Calculated properties

DFT (r2SCAN) run on WC-type molybdenum monophosphide, -0.8% uniaxial strain along [0001] finished: density of states within about 0.2 eV of the Fermi energy = 0.381 states/eV per atom, Fermi-surface average of v_F = 6.292 10⁵ m/s, elastic strain energy = 1.259 meV/atom, uniaxial stress σ (positive in tension) = -3.476 GPa
DFT-PBEsol run on CaRh2P2 (space group I4/mmm, #139) finished: density of states within about 0.2 eV of the Fermi energy = 0.567 states/eV per atom, Drude plasma energy ħω_p averaged over directions = 3.026 eV, ab-plane unscreened plasma frequency = 2.482 eV, free-carrier plasma energy in the c direction = 3.893 eV, ρ × λ (directional average) = 20.15 10⁻¹⁶ Ω m², (ρλ)_ab = 28.35 10⁻¹⁶ Ω m²